First-principles data

1. titanium chromium oxide TiCr2O6 (No. 162): DFT (r2SCAN) average volume per atom 9.7 A^3/atom
2. Ru3Co2Ni2 (Cm): DFT (PBEsol) average volume per atom 11.7 A^3/atom